zircon-type LuVO4 in I41/amd, temperature: 300, grain: 20 by GGA-PBEsol -> lattice thermal conductivity along c at 300 K by the Boltzmann equation in PBEsol 7.04 W/(m K) [experimental value: thermal conductivity 8 W/(m K) (single crystal, along c, undoped, approximate literature average)]